HgMg2Bi2CaNa6O12 (space group P2, #3) by r2SCAN → computed bandgap energy 1.41 eV
Pa2SbAs (space group R-3m, #166) by r2SCAN, intrinsic part, bands filled at 300 K → collinear spin Hall conductivity from r2SCAN with spins parallel to the spin current 20 ħ/e S/cm, intrinsic spin Hall conductivity calculated with r²SCAN -382 ħ/e S/cm